1. Ag2ScY3(101) (P4/mmm, tetragonal), thickness t = 10.2 Å: r²SCAN mean NN distance 3.100 Å, slab thickness d between the centres of the outermost atoms 8.799 Å, minimum interatomic distance 2.965 Å
2. Pt6CrNb (P4/mmm, tetragonal): r²SCAN a-axis lattice constant 3.948 Å, lattice parameter c 7.862 Å
3. Ir2PdSi2 (P4/mbm): LDA density of states within about 0.2 eV of the Fermi energy 0.339 states/eV per atom
4. Ru5TaSi4, slab cut parallel to the (101) plane, film thickness ~9 Å, plane indexed on the ordered lattice, Ir replacing the outermost Ru atoms: GGA-PBEsol density of states within about 0.2 eV of the Fermi energy 0.404 states/eV per atom
5. Ca2KO6I (R3, rhombohedral), substitutional Sr impurity at the K site (SrK), 1/4 substitution: HSE theoretical widest band gap in the vicinity of the Fermi level 3.823 eV, theoretical E_gap (HOMO-LUMO) 0.000 eV
6. Ta2TiGe6, slab cut parallel to the (001) plane, ~14 Å slab cut parallel to {0001} of the hexagonal parent structure, with Nb occupying the outermost Ta sites: GGA-PBEsol mean NN distance 2.630 Å, thickness excluding van der Waals radii 11.45 Å, distance from a substituted site to the nearest host atom in the film 2.575 Å
7. La2FeSnO6 (R-3), (11-20) surface, 11.6 Å film: r²SCAN (remark: not the ground state) valence band maximum below the vacuum level 5.07 eV
8. RuRbF6, slab cut parallel to the (11-20) plane, about 8 Å thick, with bromine in place of the outermost fluorine: GGA-PBEsol conduction band minimum below the vacuum level 6.10 eV
9. TiHfMnIn2S6 (C2, monoclinic): LAK magnetization M 0.46 μB per atom
10. geikielite (MgTiO3) (R-3), Te substituting for Mg, 1 in 8: r²SCAN+rVV10 M_tot per cell 2 μ_B, largest atomic spin magnetic moment 0.329 μ_B
11. Nb9Mo7 (Pm-3m), Hf substituting for Mo (site 2 of 3), 1 in 14: r²SCAN energy of substitution 0.66 eV
12. Ni3V2(100) (Cmcm, orthorhombic), thickness t = 19.0 Å: r²SCAN magnetization M 0.52 μB per atom